At the ωB97M-V/SMD//B3LYP-D4 with no outer waters level, MoO2(C3H2O4)(C3H3O4)(OH)²⁻ (aq) (distorted octahedral, singlet, ligand bound by 3 carboxyl O, protonated at carboxyl O; ligand, in any protonation state: malonate) shows an intrinsic atomic orbital charge on Mo of 1.85 e, an intrinsic atomic orbital charge on the C3H3O4 ligand of -0.75 e, an intrinsic atomic orbital charge on the C3H2O4 ligand of -1.39 e, a mean intrinsic atomic orbital charge per oxo ligand of -0.64 e, an intrinsic atomic orbital charge on the hydroxide ligand of -0.44 e and an intrinsic atomic orbital charge on the most positive H of 0.395 e.